First-principles data

In2Al3N5 (space group R3m), at 5 GPa | DFT (r2SCAN) | frequency of the lowest Γ-point optical mode (negative values denote imaginary frequencies): 61.46 1/cm | ε$_∞$ (isotropic average): 5.308 | static refractive index n(0) averaged over directions: 2.304
trigonal RuOF (space group P3m1, no. 156) | r2SCAN+rVV10 | magnetic moment: 0.3 μB per atom
hexagonal CaHgO$_2$ (space group P6$_3$/mmc, no. 194) | DFT-PBEsol | mean atomic volume: 17 Å³ per atom
Zn2Si (space group P-3m1) | DFT (LDA) | N(E) within ~0.2 eV of E$_F$: 0.324 states/eV per atom | Fermi velocity averaged over the Fermi surface: 11.95 10⁵ m/s